Compound & Space group & Theory & Remark & Energy of mixing from Sn2Se3 and Sn2S3 in the R-3m structure [meV/atom] \\
\hline
monoclinic ordered Sn₂Se₁.₅S₁.₅ & P2/m & HSE12s & doubtful: it includes the strain energy of another functional's geometry & 8.015 \\